{"compound": "loss of O⁻ from gaseous Ge(O)H2⁻ to give GeH2", "method": "ωB97M-V//ωB97X-D3(BJ)", "remark": "not checked against measurements", "dissociation energy at 0 K [eV]": 4.01}
{"compound": "gas-phase dissociation RuCpCl⁺ → RuCp⁺ + Cl", "method": "ωB97M-V//ωB97X-D3(BJ)", "remark": "not checked against measurements", "dissociation energy at 0 K [eV]": 2.80}
{"compound": "gas-phase dissociation FeMe2⁺ → FeMe⁺ + CH3", "method": "ωB97M-V//ωB97X-D3(BJ)", "remark": "not checked against measurements", "dissociation energy at 0 K [eV]": 1.79}
{"compound": "the gas-phase dissociation GeH(NH2)⁺ → GeH⁺ + NH2", "method": "ωB97M-V//ωB97X-D3(BJ)", "remark": "not checked against measurements", "dissociation energy at 0 K [eV]": 2.72}
{"compound": "gas-phase dissociation InMe2(StBu)⁻ → InMe(StBu)⁻ + CH3", "method": "ωB97M-V//ωB97X-D3(BJ)", "remark": "not checked against measurements", "dissociation energy at 0 K [eV]": 1.39}
{"compound": "unimolecular decomposition of the free AsFBr2 cation to F + AsBr2⁺", "method": "ωB97M-V//ωB97X-D3(BJ)", "remark": "not checked against measurements", "dissociation energy at 0 K [eV]": 2.53}
{"compound": "gas-phase cleavage of CF3CO⁺ into CF3 and CO with charge retention on CO", "system": "parent molecule: trifluoroacetyl radical", "method": "ωB97M-V//ωB97X-D3(BJ)", "remark": "not checked against measurements", "dissociation energy at 0 K [eV]": 5.94}
{"compound": "loss of F⁻ from gaseous C6F12O⁻ to give CF3CF2C(O)C(CF3)2", "system": "parent molecule: perfluoro(2-methyl-3-pentanone)", "method": "ωB97M-V//ωB97X-D3(BJ)", "remark": "not checked against measurements", "dissociation energy at 0 K [eV]": 2.80}
{"compound": "the gas-phase dissociation GeCl2(thf)⁺ → GeCl2⁺ + THF", "system": "thf: tetrahydrofuran", "method": "ωB97M-V//ωB97X-D3(BJ)", "remark": "not checked against measurements", "dissociation energy at 0 K [eV]": 2.49}
{"compound": "Os⁻ + Br dissociation channel of gas-phase OsBr⁻", "method": "ωB97M-V//ωB97X-D3(BJ)", "remark": "not checked against measurements; includes a large, rough spin-orbit shift", "dissociation energy at 0 K [eV]": 3.93}
{"compound": "loss of I⁻ from gaseous AuI2⁻ to give AuI", "method": "ωB97M-V//ωB97X-D3(BJ)", "remark": "not checked against measurements; includes a large, rough spin-orbit shift", "dissociation energy at 0 K [eV]": 2.94}
{"compound": "gas-phase bond cleavage of the SbI cation yielding Sb + I⁺", "method": "ωB97M-V//ωB97X-D3(BJ)", "remark": "not checked against measurements", "dissociation energy at 0 K [eV]": 4.31}